DFT (PBEsol) predicts that strontium hafnium oxide (space group #160) (under 20 GPa) (remark: doubtful) has an average nearest-neighbor distance of 2.153 angstrom, a shortest Sr nearest-neighbour distance of 2.809 angstrom and a first-shell Sr bond distance (max.) of 2.817 angstrom.
DFT (PBEsol) predicts that Zn4Se3O (space group #8) (fixed Zn4S3O cell) has an average nearest-neighbor distance of 2.145 angstrom and a mean bond length between the Se site and its 4 nearest neighbours of 2.350 angstrom.